Computed values

When Pb₂CoPuO₈ in P2/m is calculated with r2SCAN, the electron density of states mass is 0.94 m_e, the effective density of conduction states at 300 K is 2.3e+19 per cm³, the distance to the next conduction band of its spin is 0.34 eV, the hole mass is 5.0 m_e, the hole density of states mass is 7.1 m_e and the effective density of valence states at 300 K is 4.7e+20 per cm³.

We ran r2SCAN shifted to the HSE06 gap on KLa₂TaO₆ in C2/m and found that its onset of direct absorption at 1 per μm is 5.68 eV, its calculated onset above band gap is 0.35 eV, its onset of direct absorption at 10 per μm is 6.34 eV, its direct absorption at 589 nm is 0.00 per μm and its efficiency of an ideal solar cell 0.5 μm thick by direct absorption is 0.0 %.

When Y₃AuIn₃Ge₂ in P6̄2m is calculated with r2SCAN (remark: metallic, and in good metals electrons carry most of the heat), the bulk over shear modulus is 2.91, the longitudinal sound speed is 3.86 km/s, the transverse sound speed is 1.87 km/s, the mean sound speed is 2.10 km/s, the Debye temperature is 221 K and the minimum lattice thermal conductivity is 0.53 W/(m K).

We ran r2SCAN on Pt₅B in P2₁/c and found that its states at the Fermi level per eV per atom of its element (Pt 5d) is 0.76 and its states at the Fermi level per eV per atom of its element (B 2p) is 0.088.

When Cs₄GeO₄ in P1̄ is calculated with HSE06, the calculated least direct gap is 3.81 eV and the calculated band gap with spin-orbit coupling is 3.73 eV.

We ran r2SCAN on YHf₂Zr₃N₆ in C2/m and found that its states at the Fermi level is 0.30 per eV per atom.

When ZrNbRh6 in P63/mmc is calculated with r2SCAN, the plasma frequency is 4.75 eV, the rms Fermi velocity is 4.20 ×10⁵ m/s, the resistivity times mean free path is 10.1 ×10⁻¹⁶ Ω m², the lowest plasma frequency is 4.65 eV, the highest plasma frequency is 4.80 eV and the resistivity times mean free path along best axis is 9.50 ×10⁻¹⁶ Ω m².

We ran r2SCAN on LaCo2Ga2 in I4/mmm and found that its nearest neighbours (Co–Ga) is 2.39 Å and its nearest neighbours (La–Co) is 3.26 Å.

When LuN in Fm-3m is calculated with HSE06, the calculated band gap is 0.85 eV. Experimentally, LuN (Fm-3m) has a band gap of 1.55 eV (rock-salt).

We ran r2SCAN+rVV10 on RbOsOCl₄ in C2/m and found that its quadrupole coupling size (O) is 3.40 MHz and its highest NQR line (O) is 1.02 MHz.

We ran r2SCAN on Mg₆RhAg₂ in P3̄m1 and found that its plasma frequency is 6.37 eV, its rms Fermi velocity is 8.97 ×10⁵ m/s, its resistivity times mean free path is 11.1 ×10⁻¹⁶ Ω m², its lowest plasma frequency is 6.03 eV, its highest plasma frequency is 6.53 eV and its resistivity times mean free path along best axis is 10.7 ×10⁻¹⁶ Ω m².

When PbY2O4 in Fd-3m is calculated with r2SCAN, the energy above hull is 96 meV/atom, the cohesive energy is 6.23 eV/atom, the density is 6.33 g/cm³ and the formation energy with spin-orbit coupling is -2.984 eV/atom.

When SiH₂SeS in P1 is calculated with HSE06, the calculated band gap is 1.61 eV.

We ran r2SCAN+U on Ag₂NiSnF₈ in P2/m and found that its nearest neighbours (Ni–F) is 1.90 Å, its nearest neighbours (Sn–F) is 1.96 Å and its nearest neighbours (Ag–F) is 2.34 Å.

We ran r2SCAN+rVV10 on Mg3Si2O5(OH)4 in P31m and found that its electron mass (in the ab plane) is 0.49 m_e and its electron mass (along c) is 0.60 m_e.

When L10 CoNi is calculated with r2SCAN, the log moment slope with log volume is 0.49 and the hydrostatic bulk modulus is 222 GPa.